When Cr1 Ga2 Ti5 (P4̄m2, No. 115) is calculated with r²SCAN with spin–orbit coupling, the μ_orb of Cr (spins ∥ b) is -0.015 μB and the Cr orbital magnetic moment (spin quantization axis along a) is -0.015 μB.
We ran HSE06 with spin–orbit coupling on As2 Rb2 Sn1 (Ibam, No. 72) and found that its a-axis Seebeck coefficient αa (undoped, T = 900 K) is -673 uV/K, its undoped thermopower at 900 K with ∇T along b is -592 uV/K and its intrinsic c-axis thermopower at 900 K is -647 uV/K.
We ran HSE06 with spin–orbit coupling on electrons in PbTiO4 (I41md) and found that its thermopower at 900 K for a doping level of 1e+18 cm⁻³ is -588 uV/K, its thermopower at 900 K for a doping level of 1e+19 cm⁻³ is -393 uV/K, its thermopower at 900 K for a doping level of 1e+20 cm⁻³ is -221 uV/K and its thermopower at 900 K for a doping level of 1e+21 cm⁻³ is -97 uV/K.
When the 193Ir Mössbauer parameters of Al4 Co1 Ir2 La1 (R3̄m, No. 166) is calculated with DFT-r2SCAN, the Ir Mössbauer ΔEQ is -0.09 mm/s.
We ran DFT-r2SCAN on B1 O20 P5 Sr6 (I4̄c2, No. 120) (T/K = 300) and found that its Cv-weighted anharmonic phonon linewidth as % of frequency is 5.8.
When Co2 Ge1 O3 (P1̄, No. 2) is calculated with DFT-r2SCAN, the Néel temperature is 104 K, the mean-field estimate of the ordering temperature is 186 K, the asymptotic Curie temperature is -68 K, the total magnon bandwidth W_mag is 49 meV, the maximum spin-wave velocity is 11 km/s and the velocity of the slowest spin waves is 3.2 km/s.
We ran r²SCAN with HSE06 band edges on Ga-site Gd in beta-Ga₂O₃ (C2/m, No. 12) (Wyckoff position 4i (0.34, 0, 0.19), at the chemical potential limit that most favours the defect) and found that its ΔHf (EF = E_VBM + Eg/2) is 1.71 eV.
When Al1 Ir1 O6 Sr1 (P312, No. 149) is calculated with DFT-HSE06, the calculated VBM–CBM gap is 0.98 eV.
We ran r²SCAN+rVV10 with HSE06 band edges on the rhombohedral GeSb₂Te₄(0001)/orthorhombic Ca₂SnO₄(010) heterointerface (remark: this method missed its lab check) and found that its Ec(GeSb₂Te₄) - Ec(Ca₂SnO₄) is -1.77 eV.
When SrEu(OH)2Br2 (Cm) is calculated with r²SCAN+U, the Curie temperature (Tc) is 1.7 K, the mean-field estimate of the ordering temperature is 2.8 K, the asymptotic Curie temperature is 2.8 K, the total magnon bandwidth W_mag is 0.35 meV, the spin-wave exchange stiffness D is 0.66 meV Å² and the Aex is 0.01 pJ/m.
When the 193Ir Mössbauer parameters of Fe2 Ir1 O8 Sr1 (P1̄, No. 2) is calculated with DFT-r2SCAN, the Ir Mössbauer ΔEQ is -2.15 mm/s, the main component Vzz of the EFG tensor at Ir is -13.5 ×10²¹ V/m² and the asymmetry parameter of the electric field gradient at Ir is 0.44.
We ran DFT-r2SCAN on Cr1 Fe1 Y2 (R3m, No. 160) and found that its Néel temperature is 667 K, its mean-field estimate of the ordering temperature is 2250 K, its total magnon bandwidth W_mag is 601 meV and its maximum spin-wave velocity is 28 km/s.